Calculated properties

Formula & Symmetry & Method & Result \\
\hline
full-Heusler InMnCu$_2$ & - & r²SCAN & In 5p PDOS per atom integrated over occupied states 3.1; indium 5p band centre (filled states only, Fermi level at zero) -3.50 eV \\
orthorhombic MnNb$_3$ & Cmcm, #63 & r²SCAN & elastic tensor component C$_{44}$ 43.0 GPa; elastic tensor component C$_{55}$ 49.4 GPa; elastic tensor component C$_{66}$ 66.9 GPa \\
monoclinic Ga$_4$Mn$_2$Hf$_3$ & C2/m, #12 & r²SCAN & electric field gradient V$_{zz}$ at Mn 5.48 ×10²¹ V/m²; η of the EFG at Mn 0.09; magnitude of the Mn quadrupole coupling constant 43.7 MHz; highest zero-field quadrupole resonance frequency of the Mn nuclei 13.1 MHz \\
Rb2AgVTe4 & Fddd & r2SCAN+rVV10 & mean Rb Bader volume 29.4 Å^3; mean Ag Bader volume 24.0 Å^3; mean V Bader volume 12.6 Å^3; mean Te Bader volume 47.5 Å^3 \\
Ta6W5Rh & Immm & r²SCAN & Ta–W nearest-neighbor distance 2.77 Å; Ta–Rh nearest-neighbor distance 2.79 Å \\
Hg2PdF4 & Immm & r2SCAN+rVV10 & Hg 5d PDOS per atom integrated over occupied states 9.9; occupied Hg 5d band center relative to the valence band maximum -5.10 eV; Pd 4d PDOS per atom integrated over occupied states 8.4; occupied Pd 4d band center relative to the valence band maximum -1.52 eV; F 2p PDOS per atom integrated over occupied states 5.6; occupied F 2p band center relative to the valence band maximum -4.39 eV \\
Ta3Se2S4 & P3m1 & r2SCAN+rVV10 & log-log slope of magnetic moment versus volume 0.38; bulk modulus (K) 35.3 GPa \\
rhombohedral TiZr$_3$Hf$_3$N$_8$ & R$\bar{3}$m, #166 & r²SCAN & magnitude of the Zr quadrupole coupling constant 8.63 MHz; highest zero-field quadrupole resonance frequency of the Zr nuclei 2.45 MHz; electric field gradient V$_{zz}$ at Ti 0.36 ×10²¹ V/m²; η of the EFG at Ti 0.00; magnitude of the Ti quadrupole coupling constant 2.16 MHz; highest zero-field quadrupole resonance frequency of the Ti nuclei 0.463 MHz \\
tetragonal Sn$_4$In$_4$Mg & I4/mmm, #139 & r²SCAN & plasma energy 7.30 eV; r.m.s. Fermi speed 10.6 ×10⁵ m/s; interconnect figure of merit ρλ 10.3 ×10⁻¹⁶ Ω m²; smallest principal plasma frequency 6.91 eV; largest principal value of ω$_p$ 7.49 eV; ρλ along the most favorable axis 9.93 ×10⁻¹⁶ Ω m² \\
monoclinic CeAg2NaCl8 & No. 10 & r2SCAN+rVV10 shifted to the HSE06 gap & refractive index n$_b$ at 589 nm 2.03; refractive index at 589 nm nearly normal to the bc plane 2.01; refractive index at 589 nm at 3° to the c axis 2.01 \\
monoclinic C$_{14}$H$_6$Br$_2$S$_4$ & P2$_1$/c, #14 & r2SCAN+rVV10 & energy above hull (E$_{hull}$) 237 meV per atom; cohesion energy 5.14 eV atom⁻¹; ρ 2.20 g/cm3 \\
orthorhombic W$_2$Gd$_2$O$_9$ & Cmcm, #63 & r²SCAN & W–O nearest-neighbor distance 1.78 Å; Gd–O nearest-neighbor distance 2.09 Å \\
tetragonal Zn$_2$TiSi & P4/mmm, #123 & r²SCAN & imaginary part of the dielectric constant due to interband transitions at 3 eV 17; imaginary part of the dielectric constant due to interband transitions at 5 eV 15 \\
triclinic C$_9$H$_7$NaO$_7$ & P$\bar{1}$, #2 & r2SCAN+rVV10 & elastic tensor component C$_{24}$ 2.2 GPa; elastic tensor component C$_{25}$ -8.1 GPa; elastic tensor component C$_{26}$ -4.5 GPa; elastic tensor component C$_{34}$ 6.4 GPa; elastic tensor component C$_{35}$ -21.7 GPa; elastic tensor component C$_{36}$ -6.6 GPa \\
SrAsSe2F & P4/nmm & r2SCAN+rVV10 & As–Se nearest-neighbor distance 2.35 Å; Sr–F nearest-neighbor distance 2.46 Å \\
tetragonal Cu$_3$PdCa$_2$Ge$_4$ & P$\bar{4}$m2, #115 & r²SCAN & Ge 4p PDOS per atom integrated over occupied states 3.3; germanium 4p band centre (filled states only, Fermi level at zero) -3.11 eV \\